Formula, Case, Theory, Remark, Energy relative to the wurtzite phase [meV per formula unit]
"zb-AlN:Mg,V with Mg on 25% and V on 12.5% of cation sites", "zero external stress, random alloy modelled by one Al30Mg12V6N48 SQS", HSE06 on r²SCAN+rVV10 geometries, not checked against measurements, 65.1